Simulation summary

According to DFT (PBE), tetragonal GaInAg$_2$Te$_4$ [I$\bar{4}$] has an excess enthalpy over a mechanical mixture of I$\bar{4}$2d AgInTe$_2$ and I$\bar{4}$2d AgGaTe$_2$ of 1.004 meV/atom.